DFT results

Y2Sc3In3N8 (space group C2/m), P substituting for N (site 3 of 5), 1 in 16 by MACE-MPA-0 (machine-learned potential) → substitution energy E_sub 1.87 eV
La8As3Se5 (space group R-3m), I substituting for Se (site 1 of 3), 1 in 10 by r²SCAN+rVV10+SOC (remark: doubtful: it includes the strain energy of another functional's geometry) → substitution energy E_sub 1.93 eV
alpha-aluminum fluoride (space group R3̄c, #167), Cl incorporated on the F sublattice, substitution level 1/24 by SevenNet-l3i5 (machine-learned potential) → substitution energy E_sub 3.87 eV
clinopyroxene MgGeO3 (space group C2/c), S substituting for O (site 2 of 3), 1 in 24 by MACE-MPA-0 (machine-learned potential) → substitution energy E_sub 3.83 eV
Pd₁₂In₃Sn (space group P4/mmm, #123), Pb incorporated on the In sublattice (site 1 of 2), substitution level 1/6 by AM05 (remark: doubtful: it includes the strain energy of another functional's geometry) → substitution energy E_sub 0.54 eV
rutile vanadium dioxide (space group P4₂/mnm, #136), Mo incorporated on the vanadium sublattice, substitution level 1/8 by r²SCAN → substitution energy E_sub 1.36 eV
MnRh₂Ga (space group Fm3̄m, #225), Cu incorporated on the Mn sublattice, substitution level 1/8 by r²SCAN+rVV10 → substitution energy E_sub 1.04 eV
ScSbSeTe₂, Br incorporated on the Se sublattice in a sheet, substitution level 1/4 by HSE (remark: doubtful: it includes the strain energy of another functional's geometry) → substitution energy E_sub 0.80 eV
Hf₂TiSe₄Te₂ (space group C2/m, #12), Y incorporated on the Hf sublattice, substitution level 1/6 by SevenNet-l3i5 (machine-learned potential) (remark: doubtful: it includes the strain energy of another functional's geometry) → substitution energy E_sub -0.56 eV
Heusler TiCo2Al (space group Fm-3m), Ga substituting for Al, 1 in 8 by GGA-PBEsol → substitution energy E_sub 0.29 eV
zircon (ZrSiO₄), Ag incorporated on the Si sublattice, substitution level 1/6 by MACE-MPA-0 (machine-learned potential) → substitution energy E_sub 11.68 eV
Be₁₂Au (space group I4/mmm, #139), Cu incorporated on the Au sublattice, substitution level 1/4 by AM05 (remark: doubtful: it includes the strain energy of another functional's geometry) → substitution energy E_sub 0.42 eV
L12 VCo₃, Au incorporated on the Co sublattice, substitution level 1/24 by r²SCAN → substitution energy E_sub 0.96 eV
InAl₅N₅As (space group P3m1, #156), Pb incorporated on the In sublattice, substitution level 1/4 by r²SCAN → substitution energy E_sub 1.20 eV
LiAgGa2Se4 (space group I-4), I substituting for Se, 1 in 20 by MS-PBEl (remark: doubtful: it includes the strain energy of another functional's geometry) → substitution energy E_sub 1.75 eV
Ti₃NSe (space group Cmcm, #63), Te incorporated on the Se sublattice, substitution level 1/6 by r²SCAN+SOC (remark: doubtful: it includes the strain energy of another functional's geometry) → substitution energy E_sub 1.61 eV
Mg₂RhAu (space group Fm3̄m, #225), Mn incorporated on the Rh sublattice, substitution level 1/8 by r²SCAN → substitution energy E_sub 1.12 eV
Cd4Hg3S6Se (space group P1), Sb substituting for S (site 6 of 6), 1 in 12 by DFT-LDA (remark: doubtful: it includes the strain energy of another functional's geometry) → substitution energy E_sub 1.94 eV
Ti2In5 (space group P4/mbm), Hf substituting for Ti, 1 in 8 by BLYP (remark: doubtful: it includes the strain energy of another functional's geometry) → substitution energy E_sub 0.00 eV
Pt₂AgCuAl₄ (space group Pmm2, #25), Cd incorporated on the Al sublattice (site 4 of 4), substitution level 1/16 by WC (remark: doubtful: it includes the strain energy of another functional's geometry) → substitution energy E_sub 0.61 eV
TaIrSi (space group Pnma, #62), Hf incorporated on the Ta sublattice, substitution level 1/8 by GGA-PBEsol → substitution energy E_sub -0.83 eV
Mo₃ReS₆Te₂ (space group P1, #1), Cl incorporated on the S sublattice (site 6 of 6), substitution level 1/12 by r²SCAN+D3(BJ)-ATM+SOC (remark: doubtful: it includes the strain energy of another functional's geometry) → substitution energy E_sub 0.65 eV
Ti₃TaN (space group Pm3̄m, #221), C incorporated on the N sublattice, substitution level 1/8 by r²SCAN+SOC → substitution energy E_sub 2.33 eV
zinc-blende MgSe (space group F-43m), Nb substituting for Mg, 1 in 27 by r²SCAN → substitution energy E_sub 3.90 eV
double perovskite cesium sodium lanthanum chloride, K incorporated on the Na sublattice, substitution level 1/4 by MACE-MPA-0+D3(BJ) (machine-learned potential) → substitution energy E_sub 0.19 eV
zinc-blende ZnTe, Be incorporated on the Zn sublattice, substitution level 1/16 by HSE → substitution energy E_sub 0.37 eV
NbSnS₃Se (space group P3m1, #156), N incorporated on the S sublattice (site 6 of 6), substitution level 1/18 by r²SCAN+D3(BJ) (remark: doubtful) → substitution energy E_sub 1.08 eV
Mg2In9Bi (space group P4/mmm), Ca substituting for Mg, 1 in 4 by MACE-MPA-0 (machine-learned potential) → substitution energy E_sub -1.06 eV
In₂Ga₅As₂Sb₅ (space group Imm2, #44), Se incorporated on the As sublattice, substitution level 1/4 by GGA-PBEsol (remark: doubtful) → substitution energy E_sub -0.09 eV
Sr5Zn6 (space group C2/m), Mg substituting for Zn (site 3 of 3), 1 in 18 by N12 (remark: doubtful: it includes the strain energy of another functional's geometry) → substitution energy E_sub 0.39 eV
CsCl-type PdAl, Li incorporated on the Al sublattice, substitution level 1/16 by r²SCAN+rVV10 (remark: doubtful) → substitution energy E_sub 0.06 eV
LaAu₃As₂ (space group P1̄, #2), Zr incorporated on the La sublattice, substitution level 1/4 by r²SCAN (remark: doubtful: it includes the strain energy of another functional's geometry) → substitution energy E_sub 2.62 eV